Cu_In defect near the interface between amorphous HfO2 and the amorphous In2O3 beneath it, 3.2 Å into the amorphous In2O3 from interface 1 / TASK (remark: one site in one model; a metastable level in HSE06; the glass itself may hold the carrier; includes a wider rearrangement of the stack) / thermodynamic charge-state transition energy (0/-1) measured from the valence band top of amorphous In2O3 1.39 eV